CaRh4Ge6 (I-42m) was studied in r²SCAN, where its net magnetic moment μ equals 0.00 μB per atom.
The (112̄0) surface of rhombohedral GaAlSb₂ (R3m, rhombohedral) was studied in RPBE (remark: relaxed again to a volume 11% larger than its try's), where its RPBE adsorption energy of H equals 0.50 eV.